Computed values

| Formula | Case | Theory | Remark | Isotropic HFCC (67Zn) of the atom with the largest spin population, charge state +1 [MHz] |
|---|---|---|---|---|
| oxygen vacancy near the a-HfO2/a-InGaZn4O7 interface | site with 1 Ga and 3 Zn neighbors in amorphous InGaZn4O7, 2.9 Å away from interface 2 | HSE06 | one site in one model; this method missed its lab check | 431.9 |
| an O vacancy with added 2 H near the interface of amorphous Al2O3 on amorphous InGaZn4O7 | 2.2 Å into the amorphous InGaZn4O7 from interface 1 | HSE06 | one site in one model; this method missed its lab check | 226.3 |